{"compound": "chalcopyrite silver gallium sulfide", "system": "(110) surface plane, 4.1 Å film", "method": "r²SCAN", "mean distance to the nearest neighbour [Å]": 2.267, "distance between the film's outermost nuclei [Å]": 3.152, "shortest distance between two atoms [Å]": 2.197}
{"compound": "GaBAl₂As₂Sb₂", "space_group": "Cm", "system": "(010) surface plane, 10.0 Å film", "method": "GGA-PBEsol", "mean distance to the nearest neighbour [Å]": 2.310, "distance between the film's outermost nuclei [Å]": 9.120, "shortest distance between two atoms [Å]": 2.028}
{"compound": "Zr₂O₂STe", "space_group": "P2₁", "system": "(100) surface plane, 5.8 Å film", "method": "LDA", "mean distance to the nearest neighbour [Å]": 2.193, "distance between the film's outermost nuclei [Å]": 4.867, "shortest distance between two atoms [Å]": 1.889}
{"compound": "PtSnSe₄", "space_group": "C2/m", "system": "sheet, 2 layers", "method": "rev-vdW-DF2", "mean distance to the nearest neighbour [Å]": 2.569, "height between the outermost atoms [Å]": 8.704, "mean spacing of the layers [Å]": 5.662}
{"compound": "B2 TiRu", "space_group": "Pm-3m", "system": "(110) surface plane, 6.5 Å film", "method": "GGA-PBE", "mean distance to the nearest neighbour [Å]": 2.617, "distance between the film's outermost nuclei [Å]": 4.331, "shortest distance between two atoms [Å]": 2.577}
{"compound": "beta-tin", "system": "(110) surface plane, 8.4 Å film", "method": "GGA-PBE", "mean distance to the nearest neighbour [Å]": 3.008, "distance between the film's outermost nuclei [Å]": 6.282, "shortest distance between two atoms [Å]": 3.008}
{"compound": "SnAuNi₂", "space_group": "Fm-3m", "system": "(110) surface plane, 8.6 Å film", "method": "GGA-PBEsol", "mean distance to the nearest neighbour [Å]": 2.591, "distance between the film's outermost nuclei [Å]": 6.996, "shortest distance between two atoms [Å]": 2.562}
{"compound": "titanium nitride", "system": "(110) surface plane, 10.4 Å film", "method": "GGA-PBEsol", "mean distance to the nearest neighbour [Å]": 2.044, "distance between the film's outermost nuclei [Å]": 8.864, "shortest distance between two atoms [Å]": 1.976}
{"compound": "TiHfSi₂", "space_group": "Pmn2₁", "system": "(100) surface plane, 7.4 Å film", "method": "GGA-PBEsol", "mean distance to the nearest neighbour [Å]": 2.483, "distance between the film's outermost nuclei [Å]": 5.719, "shortest distance between two atoms [Å]": 2.378}
{"compound": "Ta₃GeSi₅", "space_group": "C2", "system": "(001) surface plane, 13.2 Å film", "method": "GGA-PBEsol", "mean distance to the nearest neighbour [Å]": 2.575, "distance between the film's outermost nuclei [Å]": 11.29, "shortest distance between two atoms [Å]": 2.531}
{"compound": "In₂ZrHf", "space_group": "P2₁/m", "system": "(010) surface plane, 8.2 Å film", "method": "GGA-PBEsol", "mean distance to the nearest neighbour [Å]": 2.879, "distance between the film's outermost nuclei [Å]": 7.255, "shortest distance between two atoms [Å]": 2.804}
{"compound": "B20 PtAl", "space_group": "P213", "system": "(001) surface, 9.8 Å film", "method": "GGA-PBE", "mean distance to the nearest neighbour [Å]": 2.560, "distance between the film's outermost nuclei [Å]": 8.071, "shortest distance between two atoms [Å]": 2.522}
{"compound": "Ti2N2ClBr", "space_group": "R3m", "system": "sheet, 2 layers", "method": "PBE+D3(BJ)", "mean distance to the nearest neighbour [Å]": 2.228, "height between the outermost atoms [Å]": 15.29, "mean spacing of the layers [Å]": 9.210}
{"compound": "FeB-type NiY", "space_group": "Pnma", "system": "(010) surface plane, 8.1 Å film", "method": "GGA-PBEsol", "mean distance to the nearest neighbour [Å]": 2.545, "distance between the film's outermost nuclei [Å]": 6.008, "shortest distance between two atoms [Å]": 2.349}
{"compound": "TaW", "space_group": "Cmmm", "system": "(010) surface, 13.9 Å film", "method": "GGA-PBE", "mean distance to the nearest neighbour [Å]": 2.762, "distance between the film's outermost nuclei [Å]": 11.56, "shortest distance between two atoms [Å]": 2.702}
{"compound": "W2GeSi3", "space_group": "Cmmm", "system": "(010) surface, 7.9 Å film", "method": "GGA-PBEsol", "mean distance to the nearest neighbour [Å]": 2.551, "distance between the film's outermost nuclei [Å]": 7.122, "shortest distance between two atoms [Å]": 2.472}
{"compound": "VAlC₂", "space_group": "P6₃mc", "system": "(10-10) surface plane, 8.6 Å film", "method": "GGA-PBEsol", "mean distance to the nearest neighbour [Å]": 1.934, "distance between the film's outermost nuclei [Å]": 7.336, "shortest distance between two atoms [Å]": 1.851}
{"compound": "C1b PtMnSb", "system": "(110) surface plane, 8.8 Å film", "method": "GGA-PBE", "mean distance to the nearest neighbour [Å]": 2.625, "distance between the film's outermost nuclei [Å]": 6.997, "shortest distance between two atoms [Å]": 2.529}
{"compound": "Si₂GeN₄", "space_group": "P2₁/m", "system": "(010) surface plane, 5.9 Å film", "method": "GGA-PBEsol", "mean distance to the nearest neighbour [Å]": 1.692, "distance between the film's outermost nuclei [Å]": 4.953, "shortest distance between two atoms [Å]": 1.614}
{"compound": "PtTe", "space_group": "R-3m", "system": "(11-20) surface plane, 5.9 Å film", "method": "GGA-PBE", "mean distance to the nearest neighbour [Å]": 2.623, "distance between the film's outermost nuclei [Å]": 4.869, "shortest distance between two atoms [Å]": 2.601}
{"compound": "NiCoFe₂", "space_group": "Pmmm", "system": "(110) surface plane, 4.0 Å film", "method": "GGA-PBEsol", "mean distance to the nearest neighbour [Å]": 2.329, "distance between the film's outermost nuclei [Å]": 2.189, "shortest distance between two atoms [Å]": 2.314}
{"compound": "Sn₂CuAu", "space_group": "P-3m1", "system": "(10-10) surface plane, 7.3 Å film", "method": "GGA-PBEsol", "mean distance to the nearest neighbour [Å]": 2.632, "distance between the film's outermost nuclei [Å]": 5.602, "shortest distance between two atoms [Å]": 2.620}
{"compound": "SnGeS₂Se₂", "space_group": "Cm", "system": "sheet, 2 layers", "method": "PBE+D3(BJ)", "mean distance to the nearest neighbour [Å]": 2.524, "height between the outermost atoms [Å]": 9.047, "mean spacing of the layers [Å]": 5.890}
{"compound": "WHfN₂", "space_group": "P-6m2", "system": "(11-20) surface plane, 7.3 Å film", "method": "GGA-PBEsol", "mean distance to the nearest neighbour [Å]": 2.105, "distance between the film's outermost nuclei [Å]": 5.994, "shortest distance between two atoms [Å]": 1.993}
{"compound": "hcp rhodium", "space_group": "P6₃/mmc", "system": "(0001) surface plane, 4.4 Å film", "method": "GGA-PBE", "mean distance to the nearest neighbour [Å]": 2.646, "distance between the film's outermost nuclei [Å]": 2.125, "shortest distance between two atoms [Å]": 2.646}
{"compound": "RbLiO", "space_group": "P63/mmc", "system": "(11-20) surface, 6.8 Å film", "method": "LDA", "mean distance to the nearest neighbour [Å]": 2.026, "distance between the film's outermost nuclei [Å]": 8.560, "shortest distance between two atoms [Å]": 1.717}
{"compound": "InBiMnTe₄", "space_group": "R3m", "system": "sheet, 2 layers", "method": "PBE+D3(BJ)", "mean distance to the nearest neighbour [Å]": 2.909, "height between the outermost atoms [Å]": 24.06, "mean spacing of the layers [Å]": 13.40}
{"compound": "pyrite-type zinc diselenide", "system": "(110) surface plane, 9.0 Å film", "method": "GGA-PBE", "mean distance to the nearest neighbour [Å]": 2.449, "distance between the film's outermost nuclei [Å]": 8.930, "shortest distance between two atoms [Å]": 2.385}
{"compound": "beta-copper(I) chloride", "system": "(11-20) surface plane, 5.6 Å film", "method": "GGA-PBEsol", "mean distance to the nearest neighbour [Å]": 2.233, "distance between the film's outermost nuclei [Å]": 4.320, "shortest distance between two atoms [Å]": 2.209}
{"compound": "NiPd", "space_group": "R-3m", "system": "(10-10) surface plane, 4.6 Å film", "method": "GGA-PBEsol", "mean distance to the nearest neighbour [Å]": 2.427, "distance between the film's outermost nuclei [Å]": 3.450, "shortest distance between two atoms [Å]": 2.362}
{"compound": "CuLaSb₂", "space_group": "P4/nmm", "system": "(100) surface plane, 4.4 Å film", "method": "GGA-PBE", "mean distance to the nearest neighbour [Å]": 2.792, "distance between the film's outermost nuclei [Å]": 3.599, "shortest distance between two atoms [Å]": 2.582}
{"compound": "AlRhTh", "space_group": "P-62m", "system": "(10-10) surface plane, 6.1 Å film", "method": "r²SCAN", "mean distance to the nearest neighbour [Å]": 2.683, "distance between the film's outermost nuclei [Å]": 4.868, "shortest distance between two atoms [Å]": 2.549}